GaB₄N₃P₂ (R3m); r2SCAN+rVV10; theoretical smallest direct gap: 1.082 eV
half-Heusler NiMnSb, [001] axis strained by +2.4%, remaining dimensions unchanged; TPSS; density of states within about 0.2 eV of the Fermi level: 0.245 states/eV per atom; mean Fermi velocity: 8.124 10⁵ m/s; spin polarisation near the Fermi level: 92.56 %; largest spin moment on one atom: 3.721 μB [measured: unstrained NiMnSb (half-Heusler, F-43m): ordered moment = 3.85 μB (for Mn, spin moment only, XMCD sum rules)]